First-principles data

Within ωB97M-V/SMD//B3LYP-D4, the second transition state in the aqueous cleavage of the Si-Si bond of SiF3-SiH(SiH3)2 (a cluster model of silicon) by HF (3 further explicit waters, etchant at 1 mol/L, associative path; at this point: Si-Si breaks) is found to have a Wiberg bond index of the Si–Si bond to the leaving group of 0.15, a charge of the central Si in Knizia's intrinsic atomic orbital scheme of 2.14 e and a partial charge on the leaving silicon from intrinsic atomic orbital analysis of -0.41 e. the second intermediate in the aqueous oxidation of the Si-Si bond of Si(OH)3-SiH(SiH3)2 (a cluster model of silicon) by H2O2 (3 further explicit waters, etchant at 1 mol/L, multistep oxidation; at this point: adduct) was studied in ωB97M-V/SMD//B3LYP-D4, where its Wiberg bond index of the Si–Si bond to the leaving group equals 0.85, its charge of the central Si in Knizia's intrinsic atomic orbital scheme equals 1.51 e and its partial charge on the leaving silicon from intrinsic atomic orbital analysis equals -0.06 e. the third saddle point in the aqueous-phase reaction of HF2⁻ with the Si-Si bond of SiH2(SiH3)-SiH3 (Si cluster model) (no further explicit waters, etchant at 1 mol/L, associative path; at this point: H transfer) was studied in ωB97M-V/SMD//B3LYP-D4, where its Wiberg bond index of the Si–Si bond to the leaving group equals 0.07, its charge of the central Si in Knizia's intrinsic atomic orbital scheme equals 0.89 e and its partial charge on the leaving silicon from intrinsic atomic orbital analysis equals -0.07 e. Within ωB97M-V/SMD//B3LYP-D4, the third saddle point in the aqueous-phase reaction of HF2⁻ with the Si-Si bond of SiH(SiH3)2-SiH3 (Si cluster model) (1 further explicit water, etchant at 1 mol/L, associative path; at this point: H transfer) is found to have a Wiberg bond index of the Si–Si bond to the leaving group of 0.05, a charge of the central Si in Knizia's intrinsic atomic orbital scheme of 0.68 e and a partial charge on the leaving silicon from intrinsic atomic orbital analysis of 0.07 e. the second transition state in the aqueous cleavage of the Si-Si bond of Si(NH2)3-SiH3 (a cluster model of silicon-rich nitride) by F⁻ (3 further explicit waters, etchant at 1 mol/L, associative path; at this point: Si-Si breaks) was studied in ωB97M-V/SMD//B3LYP-D4, where its Wiberg bond index of the Si–Si bond to the leaving group equals 0.17, its charge of the central Si in Knizia's intrinsic atomic orbital scheme equals 1.81 e and its partial charge on the leaving silicon from intrinsic atomic orbital analysis equals -0.31 e. the first transition state in the aqueous oxidation of the Si-Si bond of SiF-Si at a corner of a ten-atom cage cut from silicon and capped with H, as on a (111) face (a cluster model of silicon) by H2O2 with HCl (3 further explicit waters, etchant at 1 mol/L, its parts already together, multistep oxidation; at this point: Si-O forms and H transfer) was studied in ωB97M-V/SMD//B3LYP-D4, where its Wiberg bond index of the Si–Si bond to the leaving group equals 0.91, its charge of the central Si in Knizia's intrinsic atomic orbital scheme equals 0.75 e, its partial charge on the leaving silicon from intrinsic atomic orbital analysis equals 0.17 e and its Wiberg bond index (WBI) for the incipient Si–O bond equals 0.32. the third transition state in the aqueous oxidation of the Si-Si bond of Si(OH)3-SiH2PH2 (a cluster model of phosphorus-doped silicon) by H2O2 (3 further explicit waters, etchant at 1 mol/L, multistep oxidation; at this point: Si-O forms, Si-Si breaks, O-O breaks and 2 H transfers) was studied in ωB97M-V/SMD//B3LYP-D4, where its Wiberg bond index of the Si–Si bond to the leaving group equals 0.65, its charge of the central Si in Knizia's intrinsic atomic orbital scheme equals 1.62 e and its partial charge on the leaving silicon from intrinsic atomic orbital analysis equals 0.34 e. Within ωB97M-V/SMD//B3LYP-D4, the transition state in the aqueous cleavage of the Si-Si bond of Si(SiH3)3-SiH3 (a cluster model of silicon) by HF with H3O⁺ (3 further explicit waters, etchant at 1 mol/L, its parts already together, direct path with no adduct; at this point: Si-F forms, Si-Si breaks and 3 H transfers) is found to have a Wiberg bond index of the Si–Si bond to the leaving group of 0.15, a charge of the central Si in Knizia's intrinsic atomic orbital scheme of 0.44 e, a partial charge on the leaving silicon from intrinsic atomic orbital analysis of -0.13 e and a Wiberg bond index (WBI) for the incipient Si–F bond of 0.50. the first intermediate in the aqueous cleavage of the Si-Si bond of SiH-Si at a corner of a ten-atom cage cut from silicon and capped with H, as on a (111) face (a cluster model of silicon) by HF2⁻ with NH4⁺ (3 further explicit waters, etchant at 1 mol/L, its parts already together, associative path; at this point: adduct) was studied in ωB97M-V/SMD//B3LYP-D4, where its Wiberg bond index of the Si–Si bond to the leaving group equals 0.96, its charge of the central Si in Knizia's intrinsic atomic orbital scheme equals 0.39 e, its partial charge on the leaving silicon from intrinsic atomic orbital analysis equals 0.20 e and its new-bond Si–F Wiberg index equals 0.27. transition state 2 in the aqueous-phase scission of the Si-Si bond of Si(SiH3)(OH)2-SiH3, a cluster model of Si, by the HF2⁻ anion (4 further explicit waters, etchant at 1 mol/L, associative path; at this point: 2 H transfers) was studied in ωB97M-V/SMD//B3LYP-D4, where its Wiberg bond index of the Si–Si bond to the leaving group equals 0.91, its charge of the central Si in Knizia's intrinsic atomic orbital scheme equals 1.15 e and its partial charge on the leaving silicon from intrinsic atomic orbital analysis equals 0.30 e. Within ωB97M-V/SMD//B3LYP-D4, the first transition state in the aqueous cleavage of the Si-Si bond of Si(OH)F-Si on an edge of a ten-atom cage cut from silicon and capped with H, as on a (100) face (a cluster model of silicon) by acid hydrolysis with H3O⁺ (3 further explicit waters, etchant at 1 mol/L, associative path; at this point: Si-O forms) is found to have a Wiberg bond index of the Si–Si bond to the leaving group of 0.94, a charge of the central Si in Knizia's intrinsic atomic orbital scheme of 1.13 e, a partial charge on the leaving silicon from intrinsic atomic orbital analysis of 0.00 e and a Wiberg bond index (WBI) for the incipient Si–O bond of 0.09. Within ωB97M-V/SMD//B3LYP-D4, the second transition state in the aqueous oxidation of the Si-Si bond of Si(OH)3-Si(GeH3)3 (a cluster model of SiGe) by HO2⁻ (3 further explicit waters, etchant at 1 mol/L, multistep oxidation; at this point: Si-O forms, Si-Si breaks, O-O breaks and 2 H transfers) is found to have a Wiberg bond index of the Si–Si bond to the leaving group of 0.58, a charge of the central Si in Knizia's intrinsic atomic orbital scheme of 1.66 e and a partial charge on the leaving silicon from intrinsic atomic orbital analysis of -0.08 e.